Simulation summary

[r²SCAN+SOC] Ag2InBS4 (I-4): carrier concentration n = p in the undoped material at 900 K = 8.3e+15 per cm³
[r²SCAN+SOC] C11b molybdenum digermanide (remark: The undoped crystal's own electrons and holes change the coefficient by 10 μV/K or more up to 10²⁰ per cm³ at 300 K, up to 10²¹ at 600 K and up to 10²¹ at 900 K, and the second set's often at heavier doping and lower temperature too. Those values, of which some even have their sign reversed, hang on the overlap, and on giving electrons and holes the same relaxation time. HSE06 gives these bands no gap): thermoelectric power of the undoped crystal at 300 K with density-of-states scattering = 19 μV K⁻¹, thermoelectric power of the undoped crystal at 600 K with density-of-states scattering = 6 μV K⁻¹, thermoelectric power of the undoped crystal at 900 K with density-of-states scattering = -14 μV K⁻¹
[HSE06+SOC] Ba3Ta2O8 (R-3m), holes: max. power factor/τ (T = 300 K) = 20 ×10¹⁰ W/(m K² s), max. power factor/τ (T = 600 K) = 22 ×10¹⁰ W/(m K² s), max. power factor/τ (T = 900 K) = 20 ×10¹⁰ W/(m K² s)
[r²SCAN+U and HSE06] CaInVF6 (P312): position of the strongest infrared absorption band = 475 1/cm, IR intensity of the most intense mode = 958 km/mol, ΣI_IR = 2888 km/mol, frequency of the highest polar LO mode = 563 1/cm